Simulation summary

At the HSE06@PBE level, vacancy-ordered double perovskite Rb2PtCl6 (Fm-3m) (at the lattice parameters of Cs2PtCl6) shows a theoretical smallest direct gap of 3.389 eV. At the GW (G₀W₀@PBE) level, MgO (magnesium oxide) (Fm-3m) (at 6 GPa) shows a theoretical smallest direct gap of 7.596 eV. When MgO (Fm-3m) at ambient pressure is measured, the band gap is 7.8 eV (direct). At the LDA level, Rb2PtC2 (P-3m1) shows a theoretical smallest direct gap of 1.010 eV. At the rev-vdW-DF2 level, Pb2MgS2Se (P-3m1) shows a theoretical smallest direct gap of 0.787 eV. According to GW (G₀W₀@PBE), CaCl2 (calcium chloride) (Fm-3m) has a theoretical smallest direct gap of 7.672 eV. When CaCl2 (Pnnm) is measured, the band gap is 10.5 eV (single crystal, XPS and quantum yield). At the HSE06@PBE level, rock-salt ZnO (Fm-3m) (at 6 GPa) shows a theoretical smallest direct gap of 4.094 eV. In the lab, ZnO (wurtzite, P63mc) at ambient pressure shows a band gap of 3.2 eV. According to HSE06, marcasite-type FeSe2 has a theoretical smallest direct gap of 2.069 eV. At the PBE0 level, KF (Fm-3m) (at 3 GPa) shows a theoretical smallest direct gap of 9.584 eV. Experiment gives KF (Fm-3m) at ambient pressure a band gap of 10.8 eV. According to HSE06@PBE, cristobalite-type BPO4 (I-4) (+3% biaxial strain in the (100) plane, other dimensions held) has a theoretical smallest direct gap of 9.287 eV. According to GW (G₀W₀@LDA), tetragonal PbTiO3 (P4mm) has a theoretical smallest direct gap of 3.946 eV. According to B3LYP, 3R-CuAlO2 has a theoretical smallest direct gap of 4.461 eV. At the HSE06@PBE level, LiNbO2 (P63/mmc) (+1.5% biaxial strain in the (0001) plane, other dimensions held) shows a theoretical smallest direct gap of 2.331 eV.